Computed values

When O7 P2 Rb2 Yb1 [C2/c] is calculated with r²SCAN, the theoretical band gap is 0.0 eV.